{"formula": "NdPd₂O₄", "sg": "I4₁/a", "xc": "DFT (r2SCAN)", "mass density [g/cm^3]": 7.96, "E_hull (compound itself excluded from the hull) [meV per atom]": -32, "electronic density of states at the Fermi level N(EF) [per eV per atom]": 0.60}
{"formula": "Rh₈Ir", "sg": "I4/mmm", "xc": "DFT (r2SCAN)", "ΔHf [eV atom⁻¹]": 0.0}
{"formula": "SrGe₄O₉", "sg": "C2", "xc": "DFT (r2SCAN)", "mass density [g/cm^3]": 4.94, "E_hull (compound itself excluded from the hull) [meV per atom]": -8, "cohesive energy per atom [eV atom⁻¹]": 5.14}
{"formula": "Ba₂RhC₂", "sg": "P-3m1", "xc": "DFT (r2SCAN)", "mass density [g/cm^3]": 5.66, "E_hull (compound itself excluded from the hull) [meV per atom]": -82, "cohesive energy per atom [eV atom⁻¹]": 5.23, "electronic density of states at the Fermi level N(EF) [per eV per atom]": 0.81}
{"formula": "Fe₅Al₆", "sg": "I4/mmm", "xc": "DFT (r2SCAN)", "shear modulus [GPa]": 100, "modulus of elasticity [GPa]": 236}
{"formula": "VOF", "sg": "Pmn2₁", "xc": "r2SCAN+U", "MFP above which phonons contribute half of κL at room temperature from the Boltzmann transport equation with r²SCAN+U [nm]": 24.6, "4-phonon to total scattering rate ratio τ_4ph⁻¹/τ_tot⁻¹ for heat-carrying modes (phonon BTE, r2SCAN+U, 300 K) [%]": 4.0, "proportion of r2SCAN+U κ_lat remaining with grain-boundary scattering in 50 nm grains at room temperature [%]": 63}
{"formula": "CaTa₂O₆", "sg": "Pbcn", "xc": "hybrid DFT (HSE06)", "HSE06 BTE lattice thermal conductivity κL in the best-conducting direction at room temperature [W/m·K]": 6.42}
{"formula": "MnIrCl6", "sg": "Fm-3m", "xc": "DFT (r2SCAN)", "highest magnetic moment on any atom [μ_B]": 4.32, "saturation magnetisation μ_0M_s [T]": 0.32, "absolute DOS spin polarization at EF [%]": 100, "energetic preference for ferromagnetism over the lowest-lying alternative ordering [meV per magnetic atom]": 4}